Computed values

Na2PdPtP2S8 (Fmmm) by DFT-r2SCAN => mean bond length at the Pt site for 4-fold coordination 2.331 Å
Sr2PtAuZn2Si4 (C222) by DFT-r2SCAN => mean bond length at the Pt site for 4-fold coordination 2.474 Å
NiPt2B3 (C2/m) by DFT-r2SCAN => mean bond length at the Pt site for 4-fold coordination 2.134 Å, mean bond length at the Ni site for 4-fold coordination 2.014 Å
Ni2PtB3 (C2/m) by DFT-r2SCAN => mean bond length at the Pt site for 4-fold coordination 2.138 Å, mean bond length at the Ni site for 4-fold coordination 2.006 Å